First-principles data

r2SCAN+rVV10 run on CaLa2Se4 (space group I-42d) finished: total magnetic moment per atom = 0.00 μ_B/atom
G0W0@r2SCAN, before the exciton run on Rb2KInH6 (space group Fm-3m) finished: computed fundamental gap from G0W0 without electron–hole interaction = 4.14 eV
r2SCAN+rVV10 run on TlBiO2 (space group P2_1/m) finished: bulk modulus = 29 GPa
DFT-HSE06 run on KCaBi (space group F-43m) finished: computed minimum direct energy gap = 1.55 eV